Computed values

compound, symmetry, functional, formation energy [eV/atom]
hexagonal Re₇Ir, P6₃/mmc, r2SCAN, -0.09
tetragonal Al₂GeTe, I-42d, HSE06, -0.28
trigonal NiBe₃, P3m1, r2SCAN, -0.27
Ra2Pt2Ag, Immm, PBEsol, -0.47